formula; system; method; Ru 3d5/2 binding energy (referenced to the Fermi level, calibrated to one measured line) [eV]; Ru 3d5/2 core-level shift with respect to the substrate line [eV]; Ru 3d5/2 XPS shift due to initial-state effects, measured from the substrate's own peak [eV]; Ru 3d5/2 final-state shift vs. the substrate line [eV]
0.25 ML O(hcp)/Ru(0001)-(2×2); "surface Ru atom (bonded to H, O and 9 Ru; 1.1 Å below the adsorbate-free surface's top heavy atom; one of 2 alike) beside adsorbed atomic H, coverage 0.99 per nm²"; r2SCAN ΔSCF on r2SCAN+rVV10 geometries; 280.07; 0.08; 0.15; -0.07